Simulation summary

Compound & Symmetry & Functional & Result \\
\hline
NbNiRuIr & No. 47 & r2SCAN & heat of formation -0.4 eV atom⁻¹ \\
Sc₂Ti₃Ga₄ & No. 14 & r2SCAN & ωp 1.74 eV; vF,rms 1.73 ×10⁵ m/s; electrical resistivity times electron MFP 30.1 ×10⁻¹⁶ Ω m²; smallest principal plasma frequency 1.51 eV; largest principal plasma frequency 1.98 eV; best-axis ρλ 24.1 ×10⁻¹⁶ Ω m² \\